Q: What does harmonic transition-state theory on rev-vdW-DF2 give for the reaction Ru(CH3C(O)CC(CH3)O)(acac)* → Ru(acac)* + CH3C(O)CC(CH3)O* on Al-terminated RuAl(100) (acac: acetylacetonate) (remark: this method missed its lab check on barriers)?
A: The log10 of the forward rate coefficient in s⁻¹ at 200 °C is 0.2, the log10 of the forward rate coefficient in s⁻¹ at 300 °C is 2.6, the log10 of the forward rate coefficient in s⁻¹ at 400 °C is 4.3 and the base-10 logarithm of the per-site reverse rate constant in s⁻¹ at 300 °C and unit coverages is 5.9.

Task: estimate the DD-PBE0 on HSE06 geometries result for Sc on Al's site in alpha-Al2O3 (space group R-3c) (charge +1, spin 1/2, about C1 symmetry, nucleus: O with 3 Al at 1.85 to 1.95 Å and 1 Sc at 2.04 Å, 2.49 Å from the atom with the most spin).
Answer: ¹⁷O A_iso -8.28 MHz, electron–nuclear dipolar coupling constant T for ¹⁷O (A∥ = A_iso + 2T) -8.60 MHz, ¹⁷O quadrupole coupling constant 1.96 MHz and spin density integrated over the atom's Voronoi cell 0.046 electrons